DFT results

With r2SCAN, we obtain for AlCu₂GaSe₅Zn (#1) a pressure dependence of the mean index of refraction d⟨n⟩/dP of -10.84 10⁻³ per GPa, a maximum stress-optic coefficient of 30.59 per TPa, a maximum acousto-optic figure of merit M_2 for longitudinal waves of 27.70 10⁻¹⁵ s³/kg and a Brillouin figure (n⁷p²/ρv)_max of 93.9 10⁻⁹ m² s/kg.